DFT results

1. MgNdSb$_{2}$ in Pbcm: optB86b-vdW D$_{calc}$ 6.32 g/cm^3, decomposition energy (negative if stable) 23 meV/atom, density of states at the Fermi level 0.17 per eV per atom
2. CdAs in Pbca: r2SCAN+rVV10 atomic volume 23.5 Å³/atom
3. Al$_{2}$MnSb$_{2}$Te$_{2}$Zn in R3m: HSE06 hybrid DFT calculated band gap 1.86 eV
4. Ge$_{3}$Nd$_{2}$Zn$_{5}$ in P4mm: r2SCAN meta-GGA bulk modulus 83 GPa
5. Cr$_{2}$Ge$_{3}$Ti$_{3}$ in P6$_{3}$/mcm: DFT (PBEsol) upshift of the highest-wavenumber Raman line at 1% compressive linear strain 15.2 cm-1
6. FeRuSi$_{2}$ in Fm-3m: r2SCAN meta-GGA D$_{calc}$ 7.77 g/cm^3, decomposition energy (negative if stable) 87 meV/atom, E$_{coh}$ 5.47 eV atom⁻¹, density of states at the Fermi level 0.08 per eV per atom
7. AcIn$_{3}$ (221) surface in Pm-3m: DFT (PBEsol) surface formation energy 0.71 J m-2
8. BBiMgO$_{4}$ in Pnma: r2SCAN with the gap of HSE06, with independent particles maximum principal long-wavelength index of refraction 2.05, Wemple–DiDomenico oscillator energy 8.1 eV
9. ordered GeSe$_{0.75}$S$_{0.25}$ in R3m: r2SCAN+rVV10 D$_{calc}$ 5.18 g/cm^3, decomposition energy (negative if stable) 68 meV/atom, E$_{coh}$ 3.62 eV atom⁻¹
10. Bi$_{2}$CaF$_{10}$Sr$_{6}$ (105) surface in I4/mmm: r2SCAN meta-GGA electron work function 2.54 eV
11. Tl4BaSe7 in P4/mbm: r2SCAN+rVV10 modulus of elasticity in shear 20 GPa, Young's modulus E 50 GPa
12. Co$_{2}$Cu$_{2}$Sb$_{4}$Ti$_{3}$ in R-3m: r2SCAN meta-GGA modulus of elasticity in shear 48 GPa, Young's modulus E 127 GPa
13. Hf2Mo2C3 in C2/m: r2SCAN meta-GGA plasma frequency anisotropy ω$_{p}$,mid/ω$_{p}$,max along the principal axes 0.85, solar absorptivity of a planar surface 48 %, light transmittance τ$_{v}$ of a layer of thickness 10 nm under daylight illumination 22 %, negative of the ratio of the real to the imaginary part of the permittivity at 633 nm 0.00, reflectance (633 nm) 48 %, ΔR between polarizations at 633 nm 7 points
14. NiZn2 in Immm: r2SCAN meta-GGA atomic volume 12.2 Å³/atom
15. NiPd$_{3}$ in I4/mmm: r2SCAN meta-GGA total magnetic moment per atom 0.48 μ_B/atom
16. Cs2Hg2ZnGeTe6 in C2/c, temperature: 300: Boltzmann equation in PET-MAD, on a structure that the potential relaxed and DFT didn't coherence fraction κ$_{C}$/κ$_{L}$ at 300 K (MLIP, BTE) 35.00 %, 4ph share of the total scattering rate of heat-carrying phonons at 300 K (phonon BTE with an ML potential) 12.0 %, phonon mean-free-path at a normalised accumulated thermal conductivity of 0.5 at 300 K (Peierls–Boltzmann equation, ML interatomic potential) 26.5 nm, a-axis lattice thermal conductivity at 300 K (BTE, machine-learned potential) 0.34 W/m-K, κ$_{lat}$ along the b axis at 300 K from the phonon Boltzmann equation with a machine-learned potential 0.32 W/m-K, lattice thermal conductivity along the c axis at 300 K (BTE, MLIP) 0.22 W/m-K